Simulation summary

HSEsol predicts that Zn$_4$Si$_{10}$O$_{23}$F$_2$ [#5] has a formation energy from the elements of -2.73 eV atom⁻¹.

r2SCAN gives B$_5$CN$_4$ [#82] a formation energy from the elements of -0.87 eV atom⁻¹.

HSE06 predicts that CsIn(TeO3)BrCl [P-1] has a formation energy from the elements of -1.40 eV atom⁻¹.

r²SCAN+rVV10 gives KAgGaAlO$_4$ [#4] a formation energy from the elements of -2.08 eV atom⁻¹.

r²SCAN+U gives 2H-YCuO$_2$ [#194] a formation energy from the elements of -2.67 eV atom⁻¹.

r2SCAN predicts that Li$_2$MgGeO$_4$ [#31] has a formation energy from the elements of -2.36 eV atom⁻¹.

r2SCAN gives Pt$_2$Sn$_2$SeS [#4] a formation energy from the elements of -0.64 eV atom⁻¹.

r²SCAN+U gives La₃NdNi₂Ti₂O₁₂ [P1̄] a formation energy from the elements of -3.22 eV atom⁻¹.

r²SCAN+U gives the potassium sodium nickel oxide KNaNi$_2$O$_4$ [#14] a formation energy from the elements of -1.27 eV atom⁻¹.

r²SCAN+U gives FePt$_2$SbO$_8$ [#3] a formation energy from the elements of -1.18 eV atom⁻¹.

r²SCAN+rVV10 predicts that the magnesium tin telluride MgSn$_3$Te$_4$ [#160] has a formation energy from the elements of -0.43 eV atom⁻¹.

r2SCAN predicts that the calcium dysprosium manganese boride CaDy$_3$Mn$_4$B$_{16}$ [#6] has a formation energy from the elements of -0.61 eV atom⁻¹.